Q: What does r2SCAN meta-GGA give for hafnium oxide (HfO₂) (Pca2₁, no. 29) (at 8 GPa) (remark: doubtful: it includes the strain energy of another functional's geometry)?
A: The enthalpy relative to the P42/nmc structure is -25.02 meV/atom.

Task: estimate the MACE-MPA-0 (machine-learned potential) result for titanium disulfide (TiS₂) (Fm3̄m, no. 225) (at 4 GPa).
Answer: enthalpy relative to the P42/nmc structure 0.000 meV/atom